First-principles data

* antiparallel bilayer of H-WTe2 on H-MoTe2 midway between AbA BaB and AbA CbC stacking, stacking order: bottom → top, anions: uppercase, in-plane lattices: strained to match: r2SCAN+rVV10 (remark: not checked against measurements) total energy relative to the AbA BaB configuration 35.28 meV per unit cell, interlayer distance between facing atomic planes 3.738 angstrom, dipole potential step (upper vacuum relative to lower vacuum) 31.9 mV